| crystal | case | theory | shortest bond length between an Si atom of the adsorbate and an Rh atom of the surface [Å] |
|---|---|---|---|
| adsorbed SiH<sub>3</sub>Cl on bare Rh(111) | coverage 1.01 per nm², reacted: split into SiCl (on Rh) and 3 × H (on Rh), 3 Si-H bonds opened | rev-vdW-DF2 | 2.29 |